Computed values

1. hydroxylated wurtzite ZnO(0001) with 5.6×10¹⁴ cm⁻² bridging OH groups, reaction O-ZnEt* + H2O2 → O-Zn(OEt)* + H2O (oxidant's insertion; following O-H* + ZnEt2 → O-ZnEt* + C2H6; the grafted Zn is bonded to one O and one OH of the surface), 1.08 nm² cell: HSE06-D3(BJ)//r2SCAN+rVV10 (remark: not checked against measurements; other bonds change too; the polar slab has an unscreened field) overall reaction energy, from separated reactants to separated products -3.82 eV, reaction energy to the adsorbed product state, referenced to the separated reactants, before desorption -5.07 eV, product desorption energy 1.25 eV
2. N3 Nb4 (I4/mmm), migration of the F interstitial, at rest F takes a site of N and pushes that atom out, in the fastest direction, nearly isotropic, under 1 bar each of HF and H2, as if the solution stayed dilute and no compound formed: RPBE + harmonic transition-state theory on rescaled r2SCAN geometries and vibrations (remark: not checked against measurements; the lowest interstitial has a host atom off its site, which may take a high barrier to reach) base-10 logarithm of the permeability in atoms per meter per second at 100 °C -48.6, base-10 logarithm of the permeability in atoms per meter per second at 400 °C -18.9, base-10 logarithm of the permeability in atoms per meter per second at 800 °C -5.0
3. quartz (SiO<sub>2</sub>) (P3<sub>2</sub>21), Sn–Cu complex (Sn<sub>Si</sub>–Cu<sub>i</sub>), charge 0, spin 1/2, about C1 symmetry: HSE06 (remark: this charge is never the stable one) net spin magnetization summed over all Cu sites 0.01 electrons, net spin magnetization summed over all O sites 0.52 electrons, net spin magnetization summed over all Si sites 0.01 electrons, net spin magnetization summed over all Sn sites 0.46 electrons
4. Al1 Ni1 (Pm-3m), in shear on (112) along [11-1], other stresses relaxed: r2SCAN (remark: past the first instability in r2SCAN) strain perpendicular to the slip plane at a shear strain of 14% -1.4 %, strain perpendicular to the slip plane at a shear strain of 17.5% -1.1 %, strain perpendicular to the slip plane at a shear strain of 21% -0.4 %, strain perpendicular to the slip plane at a shear strain of 24.5% 0.6 %, strain perpendicular to the slip plane at a shear strain of 28% 2.0 %, strain perpendicular to the slip plane at a shear strain of 31.5% 3.5 %
5. the aqueous oxidation of the Si-Si bond of SiH(OSiH3)2-SiH3 (a cluster model of silicon's native oxide) by H2O2 with HF, 3 further explicit waters, etchant at 1 mol/L, its parts already together, one-step oxidation: B3LYP-D4/C-PCM (remark: this method missed its lab check) ΔG at 25 °C from the lower to the upper of the two points defining the ωB97M-V barrier 99.3 kJ/mol
6. single interstitial Ga atom in a-Y<sub>2</sub>O<sub>3</sub>, charge +3, mean over cells: PBEsol on r2SCAN geometries (remark: not checked against measurements; a learned potential made the glass) energy barrier to migrate 10 Å from the most stable site 4.04 eV
7. amorphous Al2O3 with 7.2 OH per nm², band of the O-H stretch of OH bonded to Al (the higher in wavenumber of 2 such; one mode per cell) at the reacting site before the step O-H* + HfCl4 → O-HfCl3* + HCl, 1.1 nm² cell: r2SCAN+rVV10 (remark: not checked against measurements; one small patch, and a learned potential made the glass; other bonds also changed, which the equation doesn't show) I<sub>IR</sub> per cell (E ⊥ surface) 6.1 km/mol
8. B2 Ti1 (P6/mmm), fluorine trapped by the boron vacancy, F next to 3 Ti and 4 B, including the vacancy's formation, F taken from HF with release of H2, removed B referred to the pure element: PBEsol on rescaled r2SCAN geometries (remark: not checked against measurements) solution energy without ZPE correction 6.55 eV, solution energy with zero-point vibrational energy (ZPVE) evaluated at the r2SCAN level 6.52 eV
9. 3C-SiC, Al–vacancy complex (Al<sub>Si</sub>–Vac<sub>C</sub>), 3C polytype, charge 0, spin 1/2, about Cs symmetry, nucleus: C with 4 Si at 1.87 to 1.89 Å, 1.87 Å from the atom with the most spin, mean of 2 alike: r2SCAN on HSE06 geometries atomic spin population (Voronoi partitioning) 0.041 electrons
10. diamond cubic Si (Fd-3m), Au on Si's site next to S on Si's site, net spin 1 μB at charge 0 and 0 μB at charge -1: HSE06 + one-dimensional multiphonon theory (remark: such values missed their lab check badly, and real capture can be far faster) direct multiphonon electron capture cross-section at 300 K, charge state 0 3.6e-15 cm², direct multiphonon electron capture cross-section at 150 K, charge state 0 6.2e-15 cm², direct multiphonon electron capture cross-section at 450 K, charge state 0 2.5e-15 cm², direct multiphonon electron capture coefficient at 300 K for the defect in charge state 0 7.4e-08 cm³/s, thermal activation energy of σ<sub>n</sub> near 300 K, electron capture at q = 0 -0.02 eV
11. cubic Y<sub>2</sub>O<sub>3</sub>, Zr atom occupying an Y lattice site, on the Y site with 6 O neighbours at a mean 2.28 Å, net spin 1 μB at charge 0 and 0 μB at charge -1, in a metastable form at charge 0: r2SCAN (remark: such values missed their lab check) lattice relaxation energy in charge state 0, starting from the relaxed structure of charge state -1 1.05 eV, Huang-Rhys parameter for charge state 0, from the relaxed geometry of charge state -1 29, effective phonon energy ħΩ in charge state 0, along the 0/-1 configuration coordinate 31 meV, effective phonon energy ħΩ in charge state -1, along the 0/-1 configuration coordinate 26 meV
12. zinc-doped GaP (F-43m) with a dopant concentration of 7.7×10²⁰ atoms/cm³ (3.12% of the gallium replaced), periodic array of neutral dopants, at the undoped r2SCAN lattice, no spin-orbit coupling: TASK on r2SCAN geometries (remark: not checked against measurements) height of the L valley above the bottom of the conduction band in the pure host 0.232 eV, change with doping in the height of the L valley above the conduction band edge -0.007 eV, height of the zone-center valley above the bottom of the conduction band in the pure host 0.797 eV, conduction valley shift (E<sub>Γ</sub> − E<sub>c</sub>)_doped − (E<sub>Γ</sub> − E<sub>c</sub>)_undoped 0.004 eV